At the r2SCAN+rVV10 shifted to the HSE06 gap level, C28H36N2 (P-1, #2) shows a refractive index at 589 nm (at 23° from b) of 1.56, a refractive index at 589 nm (nearly perpendicular to the ab plane) of 1.77 and a refractive index at 589 nm (at 12° from a) of 1.79. According to r2SCAN+rVV10, Ce1 Na2 Rb2 Se4 (C2/m, #12) has a formation energy of -1.51 eV per atom.